First-principles data

Q: What does PBEsol give for CdSiSbAs (space group I2$_1$2$_1$2$_1$, No. 24)?
A: The lowest zone-center optical phonon frequency (negative if imaginary) is 34.78 1/cm.